[r²SCAN+rVV10] adsorbate-free Cu (100) facet, surface Cu atom (bonded to H and 8 Cu, and to Si of the adsorbate; 0.1 Å above the adsorbate-free surface's top heavy atom; one of 2 alike) beside intact adsorbed SiH4, adsorption density 0.99 nm⁻² (remark: at best metastable, as a reacted form is lower): internuclear distance of the copper-hydrogen bond = 1.61 angstrom, minimum Cu–Cu bond length = 2.51 angstrom, longest Cu–Cu bond length = 2.56 angstrom, d(Cu–Si_ads) = 2.35 angstrom